First-principles data

At the PBEsol level, ordered Hf0.5Zr0.5N (R-3m) shows an intrinsic resistivity at 300 K of 12.7 μΩ-cm.
At the r2SCAN level, the zirconium nitride Zr5N2 (C2/m) shows an intrinsic resistivity at 300 K of 179.5 μΩ-cm.
At the r2SCAN level, the platinum indium phosphide Pt5InP (P4/mmm) shows an intrinsic resistivity at 300 K of 17.0 μΩ-cm.
According to r2SCAN, intermetallic Zr2AgCd (P4mm) has an intrinsic resistivity at 300 K of 23.4 μΩ-cm.